DFT (r2SCAN) gives the (100) surface plane of CuNb$_{2}$O$_{6}$ (copper niobate) (space group P-1, no. 2) (d$_{slab}$ = 7.3 Å) (remark: not the ground state) an ionization potential of 6.3 eV.
hybrid DFT (HSE06) predicts that LiMg$_{3}$Rh$_{4}$Zn$_{4}$ (space group Cm, no. 8) has a theoretical E$_{g}$ of 0.0 eV.
hybrid DFT (HSE06) gives the (11-20) SrCaZn$_{2}$Si$_{2}$ surface (space group P-3m1, no. 164) (d$_{slab}$ = 10.5 Å) an ionization potential of 3.7 eV.
BLYP gives a film with its surfaces parallel to the (110) planes of ZrPd$_{2}$In (≈7-Å-thick layer) an E$_{vac}$ − E$_{F}$ of 3.8 eV.
DFT (PBEsol) predicts that the (10-11) surface of MgMn2F6 (space group R-3) (9.2 Å film) has an ionization potential of 5.5 eV.
DFT (r2SCAN) predicts that the (101) surface of BaNiAuP (space group P4/nmm) (7.3 Å film) (remark: doubtful) has a D(E) averaged from about 0.2 eV below to about 0.2 eV above E$_{F}$ of 0.680 states/eV per atom.
hybrid DFT (HSE06) predicts that the (11-20) surface of RbKCd2As2 (space group P-3m1) (9.0 Å film) has a theoretical direct band gap of 1.334 eV.
GW (G₀W₀@r2SCAN) predicts that a neutral Zr-on-Hf antisite in Hf2ZrTiO8 (space group C2/m) (36-atom cell) has a theoretical max. energy gap near E$_{F}$ of 4.113 eV and a theoretical ε(lowest unoccupied) − ε(highest occupied) of 4.113 eV.
DFT (r2SCAN) predicts that a silver-for-platinum substitution in ZrMnPt$_{2}$ (space group I4/mmm, no. 139) (1 out of 16) has a unit-cell edge length a of 4.120 Å, a c lattice constant of 7.795 Å, a doped-site bond distance d$_{avg}$, averaged over the 12 nearest neighbours of 2.883 Å and a relative change in mean atomic volume of 0.489 %.
TASK gives a sheet of PtS2Cl2 (space group C2/m) (2 layers) an electron affinity χ of 6.3 eV.
DFT (r2SCAN) gives an iron-for-iridium substitution (site 1 of 2) in Sc$_{2}$Ir$_{3}$Rh$_{3}$B$_{4}$ (space group P2/m, no. 10) (1 out of 6) a D(E) averaged from about 0.4 eV below to about 0.4 eV above E$_{F}$ of 0.361 states/eV per atom.
hybrid DFT (HSE06) gives a sodium-for-potassium substitution in KCNSe (space group P2$_{1}$/c, no. 14) (1 out of 8) an energy of substitution of 0.4 eV.
PBEsol+D3(BJ) gives a selenium-for-carbon substitution in Al$_{4}$CO$_{4}$ (aluminum tetraoxycarbide) (space group Cmc2$_{1}$, no. 36) (1 out of 6) (remark: doubtful: it includes the strain energy of another functional's geometry) an energy of substitution of 3.7 eV.
r2SCAN+SOC gives the (110) BaSr$_{4}$Ca surface (space group P4/mmm, no. 123) (d$_{slab}$ = 6.7 Å) a theoretical E$_{g}$ of 0.0 eV.
DFT (PBEsol) predicts that wurtzite SiGe (space group P63mc) has an elastic modulus C$_{44}$ of 44.40 GPa, a VRH Poisson's ratio of 0.221, a longitudinal wave velocity of the polycrystalline aggregate of 6.333 km/s, a S-wave velocity of the polycrystalline material of 3.790 km/s and a Debye temperature from elastic wave velocities of 449.6 K.
hybrid DFT (HSE06) predicts that TiNb$_{2}$WAl$_{12}$ (space group Cmm2, no. 35) has a D(E) averaged from about 0.4 eV below to about 0.4 eV above E$_{F}$ of 0.139 states/eV per atom.